compound & system & theory & remark & ionization energy [eV] \\
\hline
germanium(II) telluride (GeTe) & 2D form & GGA-PBEsol & - & 4.1 \\
Mo$_{2}$Te$_{3}$S & 2D form, isotropic in-plane strain of +1.2% & r2SCAN+SOC & doubtful & 4.8 \\
ZrSn2S6 & sheet & GGA-PBEsol & - & 6.7 \\
GeSSe & 2D form & MS2 & doubtful & 6.3 \\
lead monotelluride (PbTe) & 2D form & GGA-PBE & - & 4.6 \\
HfZrS$_{2}$Se$_{2}$ & 2D form, isotropic in-plane strain of -2% & GGA-PBEsol & - & 5.6 \\
WMoO6 & sheet & r²SCAN & doubtful & 8.5 \\
Bi2As2Se3TeS2 & sheet & GGA-PBE & - & 5.5 \\
MnBi$_{2}$Te$_{4}$ & 2D form, isotropic in-plane strain of -0.8% & HSE & doubtful: the step to a band edge, which was taken from another method's bands, may not hold here & 5.2 \\
SnSe & sheet, +4.8% biaxial strain in its plane & GGA-PBE & - & 4.9 \\
InSbSeTe$_{2}$ & 2D form & GGA-PBEsol & - & 5.1 \\
WSSe & sheet, -1.5% biaxial strain in its plane & rSCAN & doubtful & 5.3 \\